{"formula": "GaHg₃Sr", "sg": "I4mm", "xc": "r2SCAN", "calculated electronic band gap [eV]": 0.00}
{"formula": "ZnMg₄Se₅", "sg": "R3m", "case": "+1.5% strain applied along the [1-100] axis", "xc": "HSE06", "calculated electronic band gap [eV]": 2.91}
{"formula": "Li2HgSiSe3Te", "sg": "Cm", "xc": "r2SCAN+rVV10", "calculated electronic band gap [eV]": 1.20}
{"formula": "Al₉Cu₂Sr", "sg": "P6/mmm", "xc": "HSE06", "calculated electronic band gap [eV]": 0.00}
{"formula": "LaCu2Al3", "sg": "P6/mmm", "xc": "optB86b-vdW+U+SOC", "calculated electronic band gap [eV]": 0.00}
{"formula": "SrBaSi", "sg": "F-43m", "xc": "MS2", "calculated electronic band gap [eV]": 0.33}
{"formula": "Zn₃Mg₃S₄Se₂", "sg": "P4mm", "case": "cell parameters taken from Mg₃Cd₃S₄Se₂", "xc": "BEEF-vdW", "calculated electronic band gap [eV]": 0.30}
{"formula": "AlTi₂W", "sg": "P4₂/mmc", "xc": "HSE06", "calculated electronic band gap [eV]": 0.00}